Computed values

At the MACE-MPA-0+D3(BJ) (machine-learned potential) level, ZrGeSi2O8 [C2, No. 5] shows a lowest optical phonon at the zone centre (negative if imaginary) of 74.85 cm⁻¹.